## CH<sub>2</sub>C(O)CHCCHC(a) → CCHCCHCO(a) + CH<sub>2</sub>(a) on the iridium (111) surface
harmonic transition-state theory on RPBE//rev-vdW-DF2 results
log10 k<sub>fwd</sub> (s⁻¹) at 200 °C: 3.0
log10 k<sub>fwd</sub> (s⁻¹) at 300 °C: 4.9
log10 k<sub>fwd</sub> (s⁻¹) at 400 °C: 6.2
lg(k<sub>rev</sub>/s⁻¹) at 300 °C, site-normalised, unit coverages: 2.8